Simulation summary

Li4Y3MnSe8 (R-3m) was studied in DFT (r2SCAN), where its formation energy equals -1.69 eV per atom.